* wurtzite BeO, Cd atom occupying a Be lattice site: DD-RSH-CAM (remark: a charge may not be stable) no-phonon line energy for hole trapping by the defect in charge state -1 9.65 eV, reorganisation energy λ for hole capture by a centre of charge -1 1.32 eV, average vibrational quantum for hole capture by a center of charge -1 99 meV, Huang–Rhys factor (lower bound) for hole capture in the -1 charge state 13.4, classical energy barrier for hole capture by multiphonon emission at charge -1 13.14 eV, peak photon energy emitted if hole capture by the -1 charge state is radiative 8.33 eV
* elementary step CH3CH2OH* → CH3CHOH* + H* on CH3-covered Ru(0001) with 5.9 preadsorbed CH3 per nm², simulation cell of 1.02 nm² in the surface plane: harmonic transition-state theory on optB88-vdW//rev-vdW-DF2 (remark: the same calculation in rev-vdW-DF2 missed its lab check on clean surfaces' barriers) log10 k_fwd (s⁻¹) at 200 °C 3.2, log10 k_fwd (s⁻¹) at 300 °C 4.8, log10 k_fwd (s⁻¹) at 400 °C 5.9, log10 of the reverse rate constant in s⁻¹ at 300 °C, per site at unit coverages 5.1, log10 of the reactive uptake coefficient at 300 °C, excluding site blocking by the layer -6.2
* (Mg, Mo) co-doped layered hexagonal AlN with 37.5% Mg and 12.5% Mo on the cation sites, layers held flat, relaxed lattice parameters and positions (zero stress), one Al24Mg18Mo6N48 SQS, no configurational averaging: r²SCAN+rVV10 effective CN of N 4.3, mean bond distance of N to its bonded neighbours 1.988 Å
* N2H4 on the GaN(0001) surface with 3/4 ML OH and 1/4 ML H2O on the top Ga atoms, 0.95 intact molecules per nm²: HSE06-D3//r²SCAN+rVV10 (remark: not checked against measurements; the slab has an unscreened polarization field; the surface is metastable, as it has a lower form; at best metastable, as a reacted form is lower in r2SCAN+rVV10) ΔE_ads (negative means binding) -0.84 eV
* hafnon (HfSiO4), Bi atom occupying a Hf lattice site, charge +1, atom: Si with 4 O at 1.61 to 1.64 Å, 3.0 Å from the defect: r²SCAN ΔSCF (remark: such values missed their lab check; the frozen core may make Si's shifts 10 to 20% too large) Si 2p core-level shift relative to the perfect crystal 0.44 eV, initial-state Si 2p binding-energy shift with respect to the pristine crystal 0.50 eV, ΔEB(Si 2p) due to final-state effects (vs. the pristine host) -0.06 eV
* As_2O≡Ga• centre near the interface of Al2O3 on Ga-terminated GaAs(001), 0.8 Å into the GaAs from interface 1, the upper cation-terminated (001) face of GaAs against Al2O3, total charge 0, reaction: among the atoms of Ga-H + H′2, a step that breaks Al-H and H-H and forms Ga-H and H-H: HISS (remark: one path at one site in one model; the start was held apart, and is no minimum; not checked against measurements) E_rel of the initial state (ref. charge-neutral passivated site alone and free H2) 1.67 eV
* cleavage of the Hf-O bond in HfF3-OSi(OH)3 (a model cluster for Hf silicate) by aqueous HCl, microsolvated by 3 additional H2O, c(preassociated etchant) = 1 mol/L, entering ligand first adds to the metal center: LC-ωPBE-D3(BJ)/SMD//B3LYP-D4 (remark: this method missed its lab check; the change with temperature is unreliable; the metal has fewer neighbors than in many solids, so may react far more easily than its film; the metal may hold too few waters; ωB97M-V's barriers on metals are below measured ones; forms with a further bridge, which can be much lower, were left out) log10 of the Eyring rate constant per bond (s⁻¹) at 80 °C and 1 M preassociated etchant 6.5
* α-Al2O3 (R-3c), Tc atom occupying an Al lattice site, charge 0, spin 1, about C1 symmetry, nucleus: Al with 6 O at 1.85 to 1.98 Å, 3.51 Å from the atom with the most spin: HSE06 ²⁷Al CQ 1.86 MHz, EFG asymmetry parameter η 0.39, atomic spin population (Voronoi partitioning) 0.004 electrons, site-projected net spin of s character (PAW sphere) 0.001 electrons, spin-up minus spin-down p occupation in the atom's PAW sphere 0.002 electrons, d-orbital spin population in the atom's PAW sphere 0.001 electrons
* MoF6 adsorbed on amorphous HfO2 with 6.7 F per nm², coverage 0.84 per nm², intact: HSE06-D3//r²SCAN+rVV10 (remark: not checked against measurements; one small patch, and a learned potential made the glass; the surface is metastable, as it has a lower form; a bond of the surface opens) ΔE_ads (negative means binding) -1.49 eV
* aqueous cleavage of the Hf-N bond of Hf(NH2)3-NHHf(NH2)3 (a cluster model of a nitrogen-rich nitride of Hf) by F⁻, microsolvated by 3 extra waters, 1 mol/L etchant, metal binds the entering ligand first: PBE0-D3(BJ)/SMD//B3LYP-D4 (remark: this method missed its lab check; includes the metal's uptake of water; the metal may hold too few waters; forms with a further bridge, which can be much lower, were left out) free energy of intermediate 1 (bond not yet cleaved, new ligand other than water bound to the metal) at 25 °C with respect to the separated reactants -300.7 kJ/mol, G_rel of the 2nd TS (H transfer, 25 °C, reference: reactants at infinite separation) -277.4 kJ/mol, Gibbs free energy of the second intermediate (bond intact, new non-water ligand on the metal) relative to the separated reactants at 25 °C -282.4 kJ/mol, free energy of the third transition state (Hf-N bond breaking) with respect to the isolated reactants at 25 °C -250.7 kJ/mol
* N on O's site near the interface of SiO2 on Si(001), 0.3 Å on the Si side of interface 2, site bonded to 2 Si atoms: HSE06 (remark: one site in one model; its depth differs with its charge) total spin magnetisation in charge state +1 0.00 Bohr magnetons, minimum bond length at the N atom (N–Si bond), charge state +1 1.688 Å, IAO charge on the nitrogen atom (q = +1) -1.01 e
* tin interstitial in amorphous Hf41Si11N48, seeded in the largest open-volume sites and relaxed, site-averaged: RPBE on r²SCAN geometries (remark: the same calculation in r2SCAN missed its lab check; a learned potential made the glass; other atoms move most in some hops; single hops understate the barrier to diffusion) minimum migration energy for one hop 1.04 eV, solution energy at the transition state of the lowest-barrier hop (bulk Sn reference) 2.57 eV
* Si0.5Ge0.5(100), with OH on each dimer's Si and H on its Ge, on alternate sides of the row, surface Si atom (bonded to O and 2 Ge, and to C of the adsorbate; 1.3 Å below the adsorbate-free surface's top heavy atom) beside reacted C2H4 (inserted into a surface Ge-Si bond), coverage 0.82 per nm²: HSE06 ΔSCF on r²SCAN+rVV10 geometries (remark: one random arrangement of the alloy; other products may be lower) Si 2p3/2 core-level binding energy (CLBE, from the surface's pre-adsorption vacuum level, aligned to one measured peak) 104.67 eV, Si 2p3/2 CLS relative to the substrate component 0.94 eV
* •As≡Ga3 dangling bond with an added F, near the interface of HfO2 on GaAs(110), depth 0.9 Å in GaAs from interface 1, upper GaAs(110)/HfO2 interface: TASK (remark: one site in one model; one charge is only metastable; a lower structure may be missing; the passivant also bonds to other atoms; the passivant doesn't stay bonded at the defect; the defect moves or rebonds away from this site; the same calculation in HSE06 missed its lab check) Et − Ev (0/-1), GaAs -0.73 eV
* Al(CH3)ClF adsorbed on Al-terminated D023-ZrAl3(110): r²SCAN+rVV10//rev-vdW-DF2 (remark: the same calculation in rev-vdW-DF2 missed its lab check on binding energies) ΔG_ads (harmonic approximation, 200 °C, 10 Pa) -0.85 eV, ΔG_ads (harmonic approximation, 300 °C, 10 Pa) -0.58 eV, ΔG_ads (harmonic approximation, 400 °C, 10 Pa) -0.32 eV
* GaF3(01-12) with one added GaF3 unit, reaction Ga(OCH3)3* → Ga(OCH3)3(g) at the added Ga atom (originally bonded to 6 F), 2.01 nm² cell: ωB97M-V//r²SCAN+rVV10 (remark: not checked against measurements) energy cost of releasing the etch product from the surface into the gas phase 4.43 eV
* ordered PbZr0.5Ti0.5O3 (R3m), Fe atom occupying a Zr lattice site, at the chemical-potential limit giving the lowest formation energy, Δμ(Fe) = -2.59 eV, Δμ(Zr) = -9.04 eV (elemental references): r²SCAN with HSE06 band edges (remark: the defect may not keep this charge in a larger cell; not checked against measurements) E_f(q = +2, EF = E_VBM) -0.17 eV, E_f(q = -3, EF = E_VBM) 8.16 eV
* bixbyite Y2O3, Co atom occupying an Y lattice site, charge +2, spin 3, on the Y site with 6 O at a mean 2.28 Å, about C1 symmetry, nucleus: Co with 4 O at 1.83 to 1.85 Å, part of the defect and with the most spin: HSE06 (remark: transition-metal guests' couplings missed their lab check; a lower, rearranged state exists; the orbital term is left out, and may be large) ⁵⁹Co isotropic hyperfine parameter a -140 MHz, anisotropic ⁵⁹Co hyperfine parameter b (A∥ = a + 2b) 1.16 MHz
* amorphous multicomponent oxide with In, Ga and Zn cations in a mole ratio of 5:1:6, O atom (bonded to 4 In and 1 Zn; to 3 In and 1 Zn without the defect; 2.56 Å from the defect) at an O vacancy holding one H (charge +1; as H on metal; the missing O was bonded to 2 In and 2 Zn; nearest metals In at 1.8 Å, In at 2.1 Å, Zn at 2.4 Å, Zn at 2.7 Å and Zn at 2.9 Å): r2SCAN (remark: not checked against measurements; a learned potential made the glass; includes a lasting rearrangement of the glass; without the cell's charged background, about 0.2 eV higher per unit of positive charge; with the core hole its sign may differ) ΔEB(O 1s, initial state) with respect to the pristine-film O average -0.11 eV, O 1s binding energy shift in the initial-state approximation, relative to the same atom without the defect 0.33 eV
* gas-phase oxidative addition Rh(hfac)(CO)2 + SiH2Cl2 → RhH(SiHCl2)(hfac)(CO)2, hfac: hexafluoroacetylacetonate: ωB97M-V//ωB97X-D3(BJ) (remark: this method missed its lab check on activation energies) H(TS) − H(separated reactants) at 298 K on the singlet (S = 0) surface 46.8 kJ/mol
* bare NiAl(110), ordered monolayer of the phosphonic acid C11H25O4P (R-PO(OH)2 → RPO3H* + ½ H2, R = 11-hydroxyundecyl), 4.33 molecules per nm², 1 per cell: optB88-vdW on rev-vdW-DF2 geometries (remark: not checked against measurements; noisy by about 0.05 eV) work function Φ of the uncoated substrate 4.92 eV
* subsurface F (interstitial) at stepped Rh(211), F: 1.4 at./nm², strongest-binding site ≤ 2.15 Å deep: BEEF-vdW on rescaled rev-vdW-DF2 geometries (remark: the same calculation in rev-vdW-DF2 missed its lab check on pure metals; a host atom moved far off its site) reaction energy for HF(g) → F(absorbed) + ½ H2(g) (negative if exothermic) 3.55 eV, ΔE relative to on-surface F 4.01 eV
* 1T-HfS2, Pd at an interstitial site: DD-RSH-CAM (remark: a lower state may be missing; this method missed its lab check on levels) no-phonon line energy for hole trapping by the defect in charge state 0 1.10 eV, reorganisation energy λ for hole capture by a centre of charge 0 1.24 eV
* unmodified iridium (111), ordered monolayer of the sulfonic acid C12H26O3S (R-SO3H → RSO3* + ½ H2, R = dodecyl), surface density 4.49 molecules per nm², 2 in each cell: r²SCAN+rVV10 on rev-vdW-DF2 geometries (remark: this kind of calculation missed its lab check; such changes were mostly too negative) coating-induced work function change -1.96 eV